{"compound": "3C-SiC", "space_group": "F-43m", "system": "interstitial Al, charge +3, no free-carrier scattering, 1e20 defects/cm³", "method": "r2SCAN + T-matrix and Boltzmann transport", "remark": "this method missed its lab check on dopants that give free carriers; the defect's scattering is probably a little low; may not be converged in the phonon mesh", "lattice thermal conductivity at 300 K (free paths limited by boundaries to 20 nm) [W/(m K)]": 27.2, "lattice thermal conductivity at 300 K (free paths limited by boundaries to 100 nm) [W/(m K)]": 61.2, "lattice thermal conductivity at 300 K (free paths limited by boundaries to 1000 nm) [W/(m K)]": 129}